First-principles data

compound, symmetry, system, theory, remark, result
C14 Laves phase Fe₂Ti, -, dilute limit of Mn doping, r²SCAN, it replaces Ti; with a chemical potential of -0.63 eV for the replaced atom, heat of solution from its element -0.27 eV
C14H18O12S2Zn, P-1, "(021) surface, ending in H (out of C2HO3) over H (out of 3 H), O, 3 H, 2 H (out of 3 H), C2O3 (out of C2HO3) and C2HO, from the bulk band edges", r2SCAN+rVV10, -, electron affinity 3.19 eV
α-KHF2, I4/mcm, self-trapped hole, r²SCAN, -, trapping energy 2.24 eV; level above valence band 5.68 eV; distortion energy 3.44 eV
chalcopyrite CuGaSe2, I-42d, Se on Ga's site, r2SCAN with HSE06 band edges, -, unpaired electrons (charge +1) 0.00; unpaired electrons (charge 0) 1; unpaired electrons (charge -1) 0.00